Calculated properties

## wurtzite Al0.75Sc0.25N with Ca on 18.8% of the cation sites and compensating vacancies on 6.25% of the N sites, stress-free, one quasi-random Al27Sc12Ca9N45 cell, single domain
HSE06 results
remark: not checked against measurements
e33: 2.67 C/m2
e31: -0.43 C/m2
e15: -0.26 C/m2
e31,f: -2.29 C/m2

## cation-substituted wurtzite AlN with 12.5 Mg and 12.5 Hf atoms per 100 cation sites and the dopants filling neighboring c-plane layers one at a time, fully relaxed Al36Mg6Hf6N48 supercell, single-domain
HSE06 results
remark: not checked against measurements
e33: 1.32 C/m2
e31: -0.47 C/m2
e15: -0.43 C/m2
e31,f: -0.95 C/m2

## polar orthorhombic (Pca21) HfO2 with Si on 3.12% of the cation sites, stress-free, one quasi-random Hf31SiO64 cell, single domain, axis 1 the long one and 3 along the polarization as counted from fluorite
r2SCAN results
remark: not checked against measurements
e33: -1.46 C/m2
e31: -2.28 C/m2
e32: -1.47 C/m2
e15: -0.51 C/m2
e24: 0.86 C/m2

## wurtzite AlN alloyed with Sc at 25% of cation sites, with Sc filling contiguous (0001) planes in turn, fully relaxed Al36Sc12N48 supercell, single-domain
LDA results
e33: 1.59 C/m2
e31: -0.54 C/m2
e15: -0.44 C/m2
e31,f: -1.22 C/m2

## AlN (wurtzite), B content 4.17% of cation sites, single-domain, fully relaxed Al46B2N48 supercell, one special quasi-random structure
r2SCAN results
remark: not checked against measurements
e33: 1.42 C/m2
e31: -0.55 C/m2
e15: -0.26 C/m2
e31,f: -0.94 C/m2

## calcium-doped HfO2 in the polar Pca2_1 phase, Ca on 3.12% of cation sites with compensating V_O on 1.56% of O sites, single-domain (001) epitaxial film at -3% in-plane biaxial strain, single Hf31CaO63 SQS, 1 ∥ long axis, 3 ∥ polarization defined relative to the fluorite phase
r2SCAN results
remark: not checked against measurements; functionals disagree widely
e33: -0.27 C/m2

## wurtzite Al0.75Sc0.25N with Y on 16.7% of the cation sites, (0001) film at +1% biaxial strain, one quasi-random Al28Sc12Y8N48 cell, single domain
PBEsol results
remark: not checked against measurements
e33: 3.06 C/m2
e31: -0.78 C/m2
e15: -0.23 C/m2
e31,f: -3.21 C/m2

## polar orthorhombic (Pca21) Hf0.75Zr0.25O2 with uncompensated vacancies on 1.56% of the O sites, stress-free, one quasi-random Hf24Zr8O63 cell, single domain, axis 1 the long one and 3 along the polarization as counted from fluorite
HSE06 results
remark: not checked against measurements
e33: -1.45 C/m2
e31: -1.79 C/m2
e32: -1.47 C/m2
e15: -0.29 C/m2
e24: 0.56 C/m2

## wurtzite AlN co-doped with Be (25% of cation sites) and Sn (25% of cation sites), single-domain, fully relaxed Al24Be12Sn12N48 supercell, one special quasi-random structure
HSE06 results
remark: not checked against measurements
e33: 1.60 C/m2
e31: -0.52 C/m2
e15: -0.21 C/m2
e31,f: -1.04 C/m2

## thulium-doped HfO2 in the polar Pca2_1 phase, Tm on 12.5% of cation sites with compensating V_O on 3.12% of O sites, stress-free, one Hf28Tm4O62 SQS, monodomain, 1 = long axis, 3 = polarization direction with fluorite as the nonpolar reference
r2SCAN results
remark: not checked against measurements
e33: -0.64 C/m2
e31: -0.54 C/m2
e32: -1.03 C/m2
e15: 0.10 C/m2
e24: 0.64 C/m2

## beryllium-doped HfO2 in the polar Pca2_1 phase, Be on 6.25% of cation sites with compensating V_O on 3.12% of O sites, stress-free, one Hf30Be2O62 SQS, monodomain, 1 = long axis, 3 = polarization direction with fluorite as the nonpolar reference
r2SCAN results
remark: not checked against measurements
e33: -1.10 C/m2
e31: -1.64 C/m2
e32: -1.25 C/m2
e15: -0.08 C/m2
e24: 0.69 C/m2

## erbium-doped Hf0.5Zr0.5O2 in the polar Pca2_1 phase, Er on 6.25% of cation sites with compensating V_O on 1.56% of O sites, stress-free, one Hf15Zr15Er2O63 SQS, monodomain, 1 = long axis, 3 = polarization direction with fluorite as the nonpolar reference
HSE06 results
remark: not checked against measurements
e33: -1.19 C/m2
e31: -1.58 C/m2
e32: -1.47 C/m2
e15: -0.25 C/m2
e24: 0.57 C/m2